Computed values

Th3P4-type Th3Sb4, conduction electrons | HSE06 + spin-orbit coupling | max. power factor/τ (Seebeck magnitude ≥ 100 μV/K, T = 600 K): 8.7 ×10¹⁰ W/(m K² s) | max. power factor/τ (Seebeck magnitude ≥ 100 μV/K, T = 900 K): 18 ×10¹⁰ W/(m K² s)
Ag2HgGeTe3Se (space group #8), conduction electrons | r²SCAN + spin-orbit coupling (remark: The undoped crystal's own electrons and holes change the coefficient by 10 μV/K or more up to 10¹⁸ per cm³ at 300 K, up to 10¹⁹ at 600 K and up to 10¹⁹ at 900 K, and the second set's often at heavier doping and lower temperature too. Those values hang on the gap, and on giving electrons and holes the same relaxation time. r2SCAN usually makes a gap too narrow. HSE06 gives these bands a gap of 0.38 eV) | (PF/τ)_max (300 K): 4.9 ×10¹⁰ W/(m K² s) | (PF/τ)_max (600 K): 17 ×10¹⁰ W/(m K² s) | (PF/τ)_max (900 K): 31 ×10¹⁰ W/(m K² s)
BeSnN2 (space group Pna21), holes | r²SCAN + spin-orbit coupling | max. power factor/τ (Seebeck magnitude ≥ 100 μV/K, T = 300 K): 8.1 ×10¹⁰ W/(m K² s)
Sr6Te3SeS2 (space group #12), valence-band holes | HSE06 + spin-orbit coupling | max. power factor/τ (Seebeck magnitude ≥ 100 μV/K, T = 600 K): 8.7 ×10¹⁰ W/(m K² s)
Cu2CdGeSe3S (space group #8), conduction electrons | HSE06 + spin-orbit coupling | (PF/τ)_max (300 K): 1.6 ×10¹⁰ W/(m K² s) | (PF/τ)_max (600 K): 6.9 ×10¹⁰ W/(m K² s) | (PF/τ)_max (900 K): 15 ×10¹⁰ W/(m K² s)
PbReO4Cl (space group #31), conduction electrons | HSE06 + spin-orbit coupling | (PF/τ)_max (300 K): 12 ×10¹⁰ W/(m K² s) | (PF/τ)_max (600 K): 17 ×10¹⁰ W/(m K² s) | (PF/τ)_max (900 K): 19 ×10¹⁰ W/(m K² s)
HgCd5O6 (space group #12), valence-band holes | r²SCAN + spin-orbit coupling (remark: The undoped crystal's own electrons and holes change the coefficient by 10 μV/K or more up to 10²¹ per cm³ at 300 K, up to 10²¹ at 600 K and up to 10²¹ at 900 K, and the second set's often at heavier doping and lower temperature too. Those values hang on the overlap, and on giving electrons and holes the same relaxation time. r2SCAN can close a real gap) | (PF/τ)_max (300 K): 24 ×10¹⁰ W/(m K² s) | (PF/τ)_max (600 K): 35 ×10¹⁰ W/(m K² s) | (PF/τ)_max (900 K): 34 ×10¹⁰ W/(m K² s)
HgCd2Te2Se (space group Cmc21), holes | r²SCAN + spin-orbit coupling (remark: The undoped crystal's own electrons and holes change the coefficient by 10 μV/K or more up to 10¹⁸ per cm³ at 600 K and up to 10¹⁹ at 900 K, and the second set's often at heavier doping and lower temperature too. Those values, of which some even have their sign reversed, hang on the gap, and on giving electrons and holes the same relaxation time. r2SCAN usually makes a gap too narrow. HSE06 gives these bands a gap of 0.78 eV) | (PF/τ)_max (300 K): 4.9 ×10¹⁰ W/(m K² s) | (PF/τ)_max (600 K): 14 ×10¹⁰ W/(m K² s) | (PF/τ)_max (900 K): 24 ×10¹⁰ W/(m K² s)
Mg3AsN (space group #127), valence-band holes | HSE06 + spin-orbit coupling | max. power factor/τ (Seebeck magnitude ≥ 100 μV/K, T = 300 K): 4.8 ×10¹⁰ W/(m K² s) | max. power factor/τ (Seebeck magnitude ≥ 100 μV/K, T = 600 K): 18 ×10¹⁰ W/(m K² s)
Ag2MgGeO4 (space group #82), valence-band holes | HSE06 + spin-orbit coupling | (PF/τ)_max (300 K): 24 ×10¹⁰ W/(m K² s) | (PF/τ)_max (600 K): 30 ×10¹⁰ W/(m K² s) | (PF/τ)_max (900 K): 28 ×10¹⁰ W/(m K² s)
K3AlO3 (space group C2/m), electrons | r²SCAN + spin-orbit coupling | (PF/τ)_max (300 K): 2.8 ×10¹⁰ W/(m K² s) | (PF/τ)_max (600 K): 7.8 ×10¹⁰ W/(m K² s) | (PF/τ)_max (900 K): 14 ×10¹⁰ W/(m K² s)
half-Heusler ScPdSb, valence-band holes | r²SCAN + spin-orbit coupling (remark: The undoped crystal's own electrons and holes change the coefficient by 10 μV/K or more up to 10¹⁸ per cm³ at 300 K, up to 10¹⁹ at 600 K and up to 10²⁰ at 900 K, and the second set's often at heavier doping and lower temperature too. Those values hang on the gap, and on giving electrons and holes the same relaxation time. HSE06 gives these bands a gap of 0.40 eV) | max. power factor/τ (Seebeck magnitude ≥ 100 μV/K, T = 300 K): 6.5 ×10¹⁰ W/(m K² s) | max. power factor/τ (Seebeck magnitude ≥ 100 μV/K, T = 600 K): 22 ×10¹⁰ W/(m K² s)
alpha-neodymium metaborate, valence-band holes | DFT-HSE06 | (PF/τ)_max (300 K): 11 ×10¹⁰ W/(m K² s) | (PF/τ)_max (600 K): 25 ×10¹⁰ W/(m K² s) | (PF/τ)_max (900 K): 32 ×10¹⁰ W/(m K² s)
La3SbN2 (space group #59), conduction electrons | HSE06 + spin-orbit coupling | (PF/τ)_max (300 K): 3.3 ×10¹⁰ W/(m K² s) | (PF/τ)_max (600 K): 8.5 ×10¹⁰ W/(m K² s) | (PF/τ)_max (900 K): 16 ×10¹⁰ W/(m K² s)
magnesium tin nitride (space group #122), conduction electrons | r²SCAN + spin-orbit coupling | (PF/τ)_max (300 K): 1.6 ×10¹⁰ W/(m K² s) | (PF/τ)_max (600 K): 4.5 ×10¹⁰ W/(m K² s) | (PF/τ)_max (900 K): 8.1 ×10¹⁰ W/(m K² s)
langasite-type Ca3Al3NbSi2O14, conduction electrons | HSE06 + spin-orbit coupling | (PF/τ)_max (300 K): 13 ×10¹⁰ W/(m K² s) | (PF/τ)_max (600 K): 17 ×10¹⁰ W/(m K² s) | (PF/τ)_max (900 K): 15 ×10¹⁰ W/(m K² s)